1. monoclinic HfO2 (P21/c), Co on Hf's site, net spin 2 μB at charge +1 and 3 μB at charge 0, in a metastable form at charge 0: HSE06 + one-dimensional multiphonon theory (remark: the same atoms are lower as another defect; the spin is unsure; a lower electronic state was found; the host also self-traps holes; such values missed their lab check badly, and real capture can be far faster) direct MPE hole capture cross section at 300 K (initial charge 0) 6.9e-16 cm², direct MPE hole capture cross section at 150 K (initial charge 0) 9.8e-16 cm², direct MPE hole capture cross section at 450 K (initial charge 0) 5.5e-16 cm², hole trapping coefficient at 300 K via direct multiphonon emission, trap charge state 0 prior to capture 4.5e-09 cm³/s, apparent activation energy E_σ for hole capture at charge 0, from the cross-section near 300 K -0.01 eV
2. wurtzite GaN (P63mc), In on Ga's site next to a vacancy of N, net spin 0 μB at charge +3 and 1 μB at charge +2: DD-r²SCAN + one-dimensional multiphonon theory with HSE06 coupling (remark: the repulsion is overstated; depends on where the coupling is taken; such values missed their lab check badly, and real capture can be far faster) direct MPE hole capture cross section at 300 K (initial charge +2) 7.5e-22 cm²
3. sapphire (aluminum(III) oxide), Rh dopant on an Al site, net spin 2 μB at charge +2 and 1 μB at charge +1: HSE06 + one-dimensional multiphonon theory (remark: depends on where the coupling is taken; such values missed their lab check badly, and real capture can be far faster) direct MPE hole capture cross section at 300 K (initial charge +1) 2.5e-20 cm², direct MPE hole capture cross section at 150 K (initial charge +1) 3e-21 cm², direct MPE hole capture cross section at 450 K (initial charge +1) 7.3e-20 cm², hole trapping coefficient at 300 K via direct multiphonon emission, trap charge state +1 prior to capture 2e-13 cm³/s, apparent activation energy E_σ for hole capture at charge +1, from the cross-section near 300 K 0.07 eV
4. beta-trisilicon tetranitride, H at an interstitial site complexed with O at an interstitial site, net spin 1 μB at charge 0 and 0 μB at charge -1, in a metastable form at charge -1: r²SCAN + one-dimensional multiphonon theory with HSE06 coupling (remark: one charge is never the lowest (negative U); from an extrapolated curve; near or past the s-wave limit, so it only shows fast capture; such values missed their lab check badly, and real capture can be far faster) direct MPE hole capture cross section at 300 K (initial charge -1) 3e-14 cm²
5. 4H-carborundum, B dopant on a Si site complexed with the Si vacancy, on the hexagonal site of Si and the hexagonal site of Si, net spin 1 μB at charge 0 and 0 μB at charge -1: DD-r²SCAN + one-dimensional multiphonon theory with HSE06 coupling (remark: the same atoms are lower as another defect; may be a broken-symmetry spin state; the spin is unsure; from an extrapolated curve; other routes probably dominate; such values missed their lab check badly, and real capture can be far faster) σ_n (direct multiphonon, 300 K, q = 0) 2.4e-23 cm²
6. elemental silicon-I, substitutional As complexed with substitutional C, net spin 1 μB at charge 0 and 0 μB at charge -1: HSE06 + one-dimensional multiphonon theory (remark: the pair isn't bound at some charges; such values missed their lab check badly, and real capture can be far faster) σ_n (direct multiphonon, 300 K, q = 0) 1.3e-14 cm², σ_n (direct multiphonon, 150 K, q = 0) 1.7e-14 cm², σ_n (direct multiphonon, 450 K, q = 0) 1.1e-14 cm², electron capture coefficient C_n at 300 K by direct multiphonon capture, initial charge state 0 2.8e-07 cm³/s, E_a of the electron capture cross section around 300 K, defect initially in charge state 0 -0.01 eV
7. m-zirconium(IV) oxide, Cr dopant on a Zr site, net spin 0 μB at charge +2 and 1 μB at charge +1: r²SCAN + one-dimensional multiphonon theory with HSE06 coupling (remark: the same atoms are lower as another defect; the spin is unsure; a lower electronic state was found; the host also self-traps holes; such values missed their lab check badly, and real capture can be far faster) direct MPE hole capture cross section at 300 K (initial charge +1) 2.6e-20 cm²
8. InGaZnO4 (P2/m), W on Ga's site, with its cations ordered, net spin 0 μB at charge +3 and 1 μB at charge +2: DD-r²SCAN + one-dimensional multiphonon theory with HSE06 coupling (remark: from an extrapolated curve; other routes probably dominate; such values missed their lab check badly, and real capture can be far faster) σ_n (direct multiphonon, 300 K, q = +3) 8.3e-16 cm²
9. quartz (silicon(IV) oxide) (P3₂21), Pd dopant on a Si site, net spin 2 μB at charge 0 and 1 μB at charge -1, in a metastable form at charge 0: HISS + one-dimensional multiphonon theory with HSE06 coupling (remark: a lower state was found; other routes probably dominate; depends on where the coupling is taken; such values missed their lab check badly, and real capture can be far faster) direct MPE hole capture cross section at 300 K (initial charge -1) 5.7e-20 cm²